Calculated properties

v2-sregTM run on Nb5AlSn2 in C2/c, Hf substituting for Nb (15-fold site), 1 in 20 (remark: doubtful: the cells may differ in a second way, such as a distortion that only some of them made, so their differences needn't come from the stated change) finished: density of states within about 0.4 eV of the Fermi level = 0.627 states/eV per atom